Computed values

Within DD-r²SCANH with spin-orbit coupling, GaMgBr3 in Pnma is found to have a calculated band gap of 4.43 eV.
ThYLa22OTe46 in P1 was studied in r²SCAN, where its calculated band gap equals 0.00 eV.
Cs2Ga2O7B2 in C222_1 was studied in HSE, where its calculated band gap equals 5.34 eV.
Within HSE, Ga2Se5 in C2/m is found to have a calculated band gap of 1.86 eV.
Within G0W0 with spin-orbit coupling, HfGeO4 in I4_1md is found to have a calculated band gap of 4.29 eV.
NaCaReO5 in P4/nmm was studied in HSE, where its calculated band gap equals 3.23 eV.
RuGe20Te2 in P-3m1 was studied in r²SCANh, where its calculated band gap equals 0.44 eV.
Within HSE, PaGdO4 in Pmmn is found to have a calculated band gap of 4.56 eV.
Within r²SCAN, Ni2Sc in Fd-3m is found to have a calculated band gap of 0.00 eV.
CdGeN2 in I-42d was studied in HSEsol, where its calculated band gap equals 2.12 eV.
In the lab, InPO4 (orthorhombic, Cmcm) shows a band gap of 4.5 eV. InPO4 in I4_1/amd was studied in evGW0, where its calculated band gap equals 6.48 eV.
BeLaGe in P6_3/mmc was studied in r²SCAN, where its calculated band gap equals 0.00 eV.
AlGaZnNb in I-4m2 was studied in r²SCAN, where its calculated band gap equals 0.00 eV.
Within r²SCAN, Bi7AlPd16 in P4/mmm is found to have a calculated band gap of 0.00 eV.
IrRh3Bi4SrBa7O20 in P1 was studied in HSE, where its calculated band gap equals 1.06 eV.
Sc7ZrV7O29(CO3) in Cm was studied in HSE, where its calculated band gap equals 4.17 eV.